DFT results

formula & method & remark & result \\
\hline
R32 Ga7Te10(01-12) on Fm-3m GeTe(110) & r2SCAN+rVV10 & - & work of separation (WoS) 0.51 J/m2; minimum distance across the interface d$_{min}$ 2.54 Å; interfacial dipole shift 0.37 eV \\
Pn-3m Ag2O(110) on F-43m ThNiSn(110) & r2SCAN+rVV10 & - & work of separation (WoS) 4.65 J/m2; minimum distance across the interface d$_{min}$ 1.97 Å; interfacial dipole shift 0.17 eV \\
Ag(001)/LaGaO$_3$(120) (orthorhombic perovskite structure) stack & r2SCAN+rVV10 & this method failed a lab check: a work of adhesion's change between two substrates & interfacial cleavage energy 0.80 J/m2; W$_{adh}$ (upper limit 2 × metal surface energy) 0.80 J/m2; angle of contact 113 deg \\
P-3m1 Mg3Sb2(10-11) on Imma Zn2SnO4(001) [spinel (100)] & r2SCAN+rVV10 & - & work of separation (WoS) 1.54 J/m2; minimum distance across the interface d$_{min}$ 1.98 Å; interfacial dipole shift -0.17 eV \\
Th$_2$N$_2$Te(101)/GeSe(100) junction & r2SCAN+rVV10 & - & work of separation (WoS) 0.97 J/m2; minimum distance across the interface d$_{min}$ 1.88 Å; interfacial dipole shift -2.00 eV \\
BeSe(100)/Te(10$\bar{1}$0) junction & r2SCAN+rVV10 & - & work of separation (WoS) 0.34 J/m2; minimum distance across the interface d$_{min}$ 2.51 Å; interfacial dipole shift 0.99 eV \\
P63/mmc Ti2AlC(0001) on I4/mcm AgAuF4(110) & r2SCAN+rVV10 & this method failed a lab check: work of separation & work of separation (WoS) 7.15 J/m2 \\
YGa$_2$(11$\bar{2}$0)/Pb$_3$O$_4$(110) junction & r2SCAN+rVV10 & this method failed a lab check: work of separation & work of separation (WoS) 1.45 J/m2 \\